DFT results

According to DFT (r2SCAN), B8Si2Y5 in P4/mbm (temperature: 1800, phases: crystal) has a volume of the crystal at 1800 K, by ab initio dynamics of 14.97 Å³ per atom.